## Cs2Na2Mg4As3P in I4mm, #107, P = 8 GPa
DFT-PBEsol results
remark: doubtful
mean electronic dielectric constant ε∞: 7.856
n∞ (orientational average): 2.803